The H–O complex (H_i–O_i) in indium gallium zinc oxide [P2/m, No. 10] (cation-ordered cell, minimum-energy defect configuration for every charge state) was studied in DFT-r2SCAN (remark: the pair may not be bound; one charge would lose its carrier to a band; not checked against measurements), where its E(+/2+) - E_VBM equals -0.46 eV, its pressure derivative of the (+2/+1) level position above the valence-band maximum equals -38 meV/GPa and its ∂(E_CBM − ε(+2/+1))/∂P equals 58 meV/GPa.
Within DFT-HSE06, N replacing O (N_O) in monoclinic hafnium(IV) oxide [P21/c, No. 14] (Wyckoff 4e, neighbour shell 3 × Hf + 1 × O, d_avg = 2.19 Å) (remark: a charge may not be stable; an unsure finite-size correction; the carriers may be the host's own; the host's gap may be too narrow; not checked against measurements) is found to have an E(4+/5+) - E_VBM of 0.27 eV and an E_CBM - E(4+/5+) of 5.42 eV.
Cu replacing Si (Cu_Si) in 4H-carborundum (substitutional site 2b, coordination number 4 with C ligands, mean bond length at the site 1.89 Å) was studied in DFT-HSE06 (remark: less sure for a partly filled d or f shell; the host's gap may be too narrow; this method missed its lab check), where its E(0/+) - E_VBM equals 0.13 eV, its E_CBM - E(0/+) equals 3.01 eV, its E(-/0) - E_VBM equals 1.28 eV, its E_CBM - E(-/0) equals 1.86 eV, its E(2-/-) - E_VBM equals 1.86 eV and its E_CBM - E(2-/-) equals 1.28 eV.
Sb on Si's site in beta-Si3N4 [P63/m] was studied in G0W0 from r²SCAN + r²SCAN relaxation energies (remark: a charge may not be stable; the host's gap may be too narrow; not converged with the cell's size; not checked against measurements), where its E(2-/-) - E_VBM equals 5.47 eV.
Within DFT-HSE06, Au on Zr's site in HfZrO4 [P21] (an ordered alloy) (remark: spin-orbit coupling matters here, and is left out; less sure for a partly filled d or f shell; the host's gap may be too narrow) is found to have an E(2-/-) - E_VBM of 2.96 eV, an E_CBM - E(2-/-) of 2.78 eV, an E(3-/2-) - E_VBM of 3.48 eV and an E_CBM - E(3-/2-) of 2.27 eV.
F replacing P (F_P) in In4AsP3 [P-43m, No. 215] (ordered phase of the alloy) was studied in r²SCAN+rVV10 with HSE06 band edges, where its E(0/2+) - E_VBM equals 0.42 eV and its E_CBM - E(0/2+) equals 0.73 eV.
an extra Ru atom in amorphous TiO2 (mean over cells' lowest sites) was studied in r²SCAN+rVV10 on r²SCAN geometries (remark: not checked against measurements; a learned potential made the glass; a charge between them is left out, as it didn't stay on the guest), where its E(0/2+) - E_VBM equals 2.62 eV.
N replacing S (N_S) in molybdenite (moly disulfide) [P63/mmc, No. 194] was studied in DFT-HSE06 (remark: may be too deep; not checked against measurements), where its E(-/0) - E_VBM equals 0.34 eV and its E_CBM - E(-/0) equals 1.11 eV.
Within DFT-r2SCAN, Li on Ga's site next to a vacancy of N in wurtzite GaN [P63mc] (net spin 0 μB at charge +1 and 1 μB at charge 0) (remark: one charge is never the lowest (negative U); this method missed its lab check) is found to have an E(0/+) - E_VBM of 0.76 eV and an E_CBM - E(0/+) of 1.60 eV.
Within DFT-HSE06, silver atom replacing sulfur in a free-standing 2H-WS2 monolayer (remark: such values missed their lab check) is found to have an E(0/+) - E_VBM of 0.94 eV, an E_CBM - E(0/+) of 1.43 eV, a Fermi-level position of the +1/0 charge-state transition, with the vacuum level as zero of -5.18 eV, an E(-/0) - E_VBM of 2.01 eV, an E_CBM - E(-/0) of 0.35 eV and a Fermi-level position of the 0/-1 charge-state transition, with the vacuum level as zero of -4.10 eV.
Within DD-r²SCAN, Y on Si's site in diamond cubic Si [Fd-3m] (net spin 0 μB at charge +1 and 1 μB at charge 0) is found to have an E(0/+) - E_VBM of 0.25 eV and an E_CBM - E(0/+) of 0.90 eV.
P_Se in a penta-PdSe2 single layer without substrate was studied in DFT-HSE06 (remark: such values missed their lab check), where its E(0/+) - E_VBM equals 0.15 eV, its E_CBM - E(0/+) equals 2.06 eV, its Fermi-level position of the +1/0 charge-state transition, with the vacuum level as zero equals -5.82 eV, its E(-/0) - E_VBM equals 1.61 eV, its E_CBM - E(-/0) equals 0.60 eV and its Fermi-level position of the 0/-1 charge-state transition, with the vacuum level as zero equals -4.37 eV.
Se_i within the layer of freestanding monolayer WSe2 (2H phase) under a biaxial tensile strain of 2% was studied in dielectric-dependent range-separated hybrid r²SCAN (remark: such values missed their lab check), where its E(+/2+) - E_VBM equals 0.11 eV, its E_CBM - E(+/2+) equals 2.18 eV and its Fermi-level position of the +2/+1 charge-state transition, with the vacuum level as zero equals -5.73 eV.
C on O's site next to a vacancy of O in monoclinic ZrO2 [P21/c] (in its lowest form at each charge) was studied in DD-r²SCAN (remark: its two charges lie on unlike sites or axes; not checked against measurements), where its E(2-/-) - E_VBM equals 5.24 eV, its pressure derivative of the (-1/-2) level position above the valence-band maximum equals 10 meV/GPa and its ∂(E_CBM − ε(-1/-2))/∂P equals -8 meV/GPa.
W on Al's site in wurtzite AlN [P63mc] (in its lowest form at each charge) was studied in DD-r²SCAN (remark: not checked against measurements), where its E(2+/3+) - E_VBM equals 1.99 eV, its pressure derivative of the (+3/+2) level position above the valence-band maximum equals -9 meV/GPa and its ∂(E_CBM − ε(+3/+2))/∂P equals 53 meV/GPa.
Within r²SCAN with HSE06 band edges, interstitial Ti in B-Ta2O5 [C2/c] (remark: a lower state may be missing; less sure for a partly filled d or f shell; a charge may not be stable; the host's gap is unsure) is found to have an E(2+/3+) - E_VBM of 3.76 eV, an E_CBM - E(2+/3+) of 0.98 eV, an E(+/2+) - E_VBM of 3.98 eV, an E_CBM - E(+/2+) of 0.76 eV, an E(0/+) - E_VBM of 4.19 eV and an E_CBM - E(0/+) of 0.55 eV.
Within HISS, an interstitial Co atom (Co_i) in α-aluminum(III) oxide [R-3c, No. 167] (spin magnetic moments of 2 and 1 μB in charge states +1 and 0, respectively) (remark: one charge is never the lowest (negative U); this method missed its lab check) is found to have an E(0/+) - E_VBM of 8.41 eV and an E_CBM - E(0/+) of 1.04 eV.
Within r²SCAN with HSE06 band edges, an interstitial Fe atom (Fe_i) in c-boron nitride (remark: a lower state may be missing; less sure for a partly filled d or f shell; the host's gap may be too narrow) is found to have an E(+/2+) - E_VBM of 2.64 eV, an E_CBM - E(+/2+) of 3.15 eV, an E(0/+) - E_VBM of 3.71 eV, an E_CBM - E(0/+) of 2.08 eV, an E(-/0) - E_VBM of 4.65 eV and an E_CBM - E(-/0) of 1.14 eV.
Cu_Ga defect in a free-standing GaS monolayer was studied in dielectric-dependent range-separated hybrid r²SCAN (remark: the defect holds the carrier little better than the perfect sheet does; such values missed their lab check), where its E(+/2+) - E_VBM equals -0.37 eV, its E_CBM - E(+/2+) equals 4.66 eV and its Fermi-level position of the +2/+1 charge-state transition, with the vacuum level as zero equals -7.70 eV.